Calculated properties

We ran DFT-r2SCAN on TiNiSi-type MnNiSi and found that its density is 6.55 g/cm³, its energy above competing phases is -71 meV/atom, its cohesive energy is 4.70 eV/atom and its states at Fermi level is 0.25 per eV per atom. We ran DFT-r2SCAN on Ag<sub>2</sub>TaSbO<sub>6</sub> (C2/m) and found that its density is 7.18 g/cm³, its energy above competing phases is 26 meV/atom and its cohesive energy is 4.99 eV/atom. When LaNiInRuO<sub>6</sub> (P2/c) is calculated with r²SCAN+U, the formation energy is -2.03 eV per atom. We ran DFT-r2SCAN on Fe<sub>2</sub>Co<sub>4</sub>AlGe (Amm2) (nonmagnetic calculation) and found that its computed band gap is 0.00 eV. We ran r²SCAN+U on ZnFe<sub>4</sub>GaO<sub>8</sub> (R3m) and found that its largest atomic moment is 3.96 μB, its magnetisation is 0.00 T and its lead of parallel spins over the best other order is -9 meV per magnetic atom. When orthorhombic La2CoO4 (Cmce) is calculated with r²SCAN+U, the bulk modulus is 135 GPa. When Ca5CAs2 (Pbam) is calculated with DFT-r2SCAN, the volume is 24.0 Å³ per atom. When SrCa7V6O14 (R-3) is calculated with r²SCAN+U, the shear modulus is 90 GPa and the Young's modulus is 222 GPa. We ran r²SCAN+rVV10 on RuAu<sub>3</sub>P<sub>3</sub> (P-1) and found that its formation energy is -0.23 eV per atom. We ran r²SCAN+rVV10 on the (111) MgAl<sub>2</sub>Se<sub>4</sub> surface (Pm) and found that its surface energy is 0.45 J/m². When In<sub>2</sub>HfO<sub>5</sub> (P-1) is calculated with DFT-r2SCAN, the formation energy is -2.52 eV per atom. When SbCl<sub>4</sub>F (I4/m) is calculated with optB86b-vdW, the binding energy of chains is 148 meV/Å and the free chain's energy above the lowest solid is 166 meV/Å. We ran r²SCAN+rVV10 on the (101) Li<sub>2</sub>HgTe<sub>2</sub> surface (I-42d) and found that its surface energy is 0.28 J/m². When Ni<sub>8</sub>Sn (I4/mmm) is calculated with DFT-PBEsol, the bulk modulus is 210 GPa. When FeGe2 (I4/mcm) is calculated with DFT-PBEsol, the volume is 13.7 Å³ per atom. When LaNbV2Se5 (Cmcm) is calculated with r²SCAN+rVV10, the formation energy is -1.25 eV per atom.